Computed values

compound & symmetry & functional & result \\
\hline
LiCd & P-6m2 & r²SCAN & D_calc 5.15 g/cm^3; energy relative to the most stable decomposition products 111 meV/atom; energy of cohesion 1.48 eV per atom; D(E_F) 0.40 per eV per atom \\
Cs4CuCdSnAs & Pmma & r²SCAN & D_calc 4.54 g/cm^3; energy relative to the most stable decomposition products 35 meV/atom; energy of cohesion 2.06 eV per atom \\